DFT results

1. wurtzite Al0.67Sc0.33N doped with 8.33% La on the cation sites, (0001) film, biaxial strain ε = -1%, one Al28Sc16La4N48 quasirandom cell, lowest-lying unconstrained +P to −P path found, 48 f.u.: r2SCAN meta-GGA (remark: not checked against measurements) barrier height for polarization switching 57.4 meV per formula unit
2. In2O3 in the amorphous state, In atom (neighbours O at 2.04, 2.14 and 2.17 Å; nearest metal In at 3.27 Å; 1.9 Å from the defect) with the most spin in its sphere at an O vacancy (charge +1; the missing O was bonded to 4 In; nearest metals In at 1.9 Å, In at 2.2 Å, In at 2.2 Å, In at 2.7 Å and In at 4.0 Å): HSE06 on r2SCAN geometries (remark: a learned potential made the glass; it may ionize in a larger cell; this form is never the stable one in HSE06) spin-up minus spin-down s-electron count in the atomic PAW sphere 0.133 electrons, atomic p spin population (PAW sphere) 0.078 electrons, local d spin magnetization in the PAW sphere 0.006 electrons
3. SiO2 film on the Si(001) substrate in model 2, Si atom (bonded to 4 Si at 2.34 to 2.39 Å; 2.3 Å from the defect's centre; 1.5 Å into the Si from the interface) at an O vacancy with added H (charge +1; 1.3 Å into the Si from the interface) in a stack: r2SCAN ΔSCF on HSE06 geometries (remark: atoms' shifts narrowly missed their lab check; one small model of the interface; the frozen core made Si's shifts 12% too large in test molecules) Si 2p XPS chemical shift from the mean binding energy inside the defect-free silicon 0.41 eV
4. interstitial O in a non-crystalline In-Ga-Zn mixed oxide (In:Ga:Zn = 10:1:1 by moles of metal), at the position where it settles into a peroxide moiety at charge 0, one O bridging In atoms at 2.18 and 2.26 Å, the other bridging In atoms at 2.16 and 2.22 Å: HISS (remark: a learned potential made the glass; not checked against measurements, and a related check on crystals missed; one site in one model) transition level (0/−2) below Ec 0.87 eV, transition level (0/−2) above Ev 2.11 eV
5. Mo1 Si2 [#139], isolated [100] nanowire with a diameter of 0.8 nm, made, modeled as a periodic Mo4Si8 cell of 12 atoms: RPBE on rescaled r2SCAN geometries (remark: not checked against measurements) per-atom excess energy E_exc vs. bulk (0 K) 0.984 eV per atom, energy relative to bulk, normalised to the nominal surface area (T = 0 K) 2.31 J/m2
6. bare (100) surface of TiN, ordered monolayer of the carboxylic acid C11H5F17O2 (R-COOH → RCOO* + ½ H2, R = 1H,1H,2H,2H-perfluorodecyl), 3.74 molecules/nm², 2 per cell: r2SCAN+rVV10 on rev-vdW-DF2 geometries (remark: this kind of calculation missed its lab check; such changes were mostly too negative) ΔΦ 2.36 eV
7. low-density a-InGaZnO4 model with ρ = 5.53 g·cm⁻³, O atom (bonded to 2 In and 1 Ga at 1.87 to 2.11 Å), defect-free, melt-quenched sample 4: r2SCAN meta-GGA (remark: such values missed their lab check; a learned potential made the glass) ¹⁷O quadrupolar coupling constant C_Q 2.44 MHz, electric field gradient asymmetry parameter 0.86
8. C14 HfAl2, crystal structure from r2SCAN: r2SCAN + spin-orbit coupling + Boltzmann transport with a constant mean free path (remark: the same calculation in r2SCAN missed its lab check; a component's sign depends on the scattering that is assumed) ordinary low-field Hall coefficient RH for B ∥ a at 295 K (negative for electrons) 11.5 ×10⁻¹⁰ m³/C, ordinary Hall resistivity per unit field ρH/B at 295 K for weak B along c (negative for electron-like conduction) 7.94 ×10⁻¹⁰ m³/C, directionally averaged low-field Hall coefficient R0 at T = 295 K 10.3 ×10⁻¹⁰ m³/C